Simulation summary

formula & space group & system & theory & remark & result \\
\hline
monoclinic hafnia & P2$_{1}$/c & F–Lu defect pair (F$_{i}$–Lu$_{Hf}$), charge -2, atom: O with 2 Hf at 2.00 to 2.08 Å, 1 Lu at 2.22 Å, 1 F at 2.31 Å and 1 O at 2.43 Å, 2.2 Å from the defect & HSE06 ΔSCF on r2SCAN geometries & such values missed their lab check & core-level O 1s binding-energy shift (relative to the same site in the perfect crystal) -1.11 eV; core-level O 1s binding-energy shift (relative to the mean over O's sites in the perfect crystal) -1.37 eV \\
α-quartz silica & - & S–Mg defect pair (S$_{O}$–Mg$_{Si}$), charge +1, spin 1/2, about C1 symmetry, nucleus: O with 1 Si at 1.59 Å and 1 Mg at 1.86 Å, 2.53 Å from the atom with the most spin & r2SCAN on HSE06 geometries & this charge is never the stable one; in a test radical the isotropic part was over 25% off the all-electron value & isotropic ¹⁷O hyperfine coupling a -53.3 MHz; axial ¹⁷O hyperfine coupling b (A∥ = a + 2b) -22.1 MHz \\